Fe3PtNi2 (space group C2/m, No. 12)
functional: DFT (PBEsol)
magnetic moment: 1.62 μ_B/atom

CuPt(110) slab (space group P4mm, No. 99), slab thickness = 5.8 Å
functional: MEAM (force field)
surface energy: 1.92 J/m2

ordered NiGe0.5Si0.5(010) slab (space group P2_1/m, No. 11), slab thickness = 6.8 Å
functional: DFT (PBE)
work function φ: 4.63 eV

NiCu (space group Pm-3m), (110) surface, 5.9 Å film
functional: DFT (PBEsol)
calculated bandgap energy: 0.00 eV

NiPtGeSi (space group P2_1/m, No. 11)
functional: DFT (PBEsol)
average volume per atom: 14.1 Å^3/atom

HgCdMgTe3 (space group C222, No. 21)
functional: PET-MAD-S 1.6+D3(BJ) (machine-learned potential)
bulk modulus K: 40 GPa

RbC8 (rubidium graphite) (space group P6/mmm, No. 191)
functional: DFT (PBE)
length of lattice vector a: 4.971 angstrom
cell length c: 5.734 angstrom
mass density: 2.457 g/cc
⟨d_NN⟩: 1.632 angstrom
minimum distance between any two atoms: 1.435 angstrom

Ti2Sn (space group P63/mmc), (11-20) surface, 4.7 Å film
functional: DFT (PBEsol)
work function φ: 4.31 eV

epsilon-hafnium(II) hydride(100) slab (space group I4/mmm, No. 139), slab thickness = 5.2 Å
functional: r2SCAN meta-GGA
work function φ: 2.65 eV

GaBN2(11-20) slab (space group P3m1, No. 156), slab thickness = 5.7 Å
functional: DFT (PBEsol)
calculated bandgap energy: 1.95 eV

VCrBr6, sheet
functional: r2SCAN meta-GGA
magnetic moment: 0.62 μ_B/atom

PbHfBa2O6 (space group P4/mmm, No. 123)
functional: DFT (PBEsol)
average volume per atom: 15.0 Å^3/atom